When gaseous TiCl2(NMe2) (name: dichloro(dimethylamido)titanium) is calculated with ωB97X-D3(BJ), the zero point energy (ZPE) is 2.312 eV.

We ran ωB97X-D3(BJ) on gaseous AlCl(NEt2)⁺ (singlet, cation of: chloro(diethylamido)aluminium) and found that its zero point energy (ZPE) is 3.844 eV.

When gaseous GaMe3(NMe3) (name: trimethyl(trimethylamine)gallium) is calculated with ωB97X-D3(BJ), the zero point energy (ZPE) is 6.313 eV.

We ran ωB97X-D3(BJ) on gaseous Te(NH2)(NEtMe) (name: amido(ethylmethylamido)tellurium) and found that its zero point energy (ZPE) is 3.729 eV.

We ran ωB97X-D3(BJ) on gaseous GeH2(NMe3)⁺ (doublet, cation of: dihydrido(trimethylamine)germanium) and found that its zero point energy (ZPE) is 3.797 eV.

When gaseous CaF2 (name: calcium difluoride) is calculated with ωB97X-D3(BJ), the zero point energy (ZPE) is 0.072 eV.

We ran ωB97X-D3(BJ) on gaseous InCl3(NHMe2)⁻ (doublet, anion of: trichloro(dimethylamine)indium) and found that its zero point energy (ZPE) is 2.680 eV.

We ran ωB97X-D3(BJ) on gaseous SiMe3(OEt) (name: ethoxytrimethylsilane) and found that its zero point energy (ZPE) is 4.970 eV.